Computed values

r2SCAN+rVV10 run on lead-doped HfO₂ in the polar Pca2_1 phase, Pb on 6.25% of cation sites with compensating V_O on 3.12% of O sites, σ = 0, single SQS configuration, Hf₃₀Pb₂O₆₂ finished: mean Born effective charge of Pb = 3.36 e, mean Born effective charge of Hf = 5.21 e, mean Born effective charge of O = -2.63 e